DFT results

1. TaNF/ε-TaN(10-11) (N-terminated surface): rev-vdW-DF2 shortest Ta-N distance (adsorbate Ta, surface N) 1.97 angstrom, shortest Ta_ads–Ta_surf distance 2.87 angstrom, shortest N-Ta distance (adsorbate N, surface Ta) 2.11 angstrom, intramolecular Ta–F bond length of the adsorbed species 1.90 angstrom, intramolecular Ta–N bond length of the adsorbed species 1.89 angstrom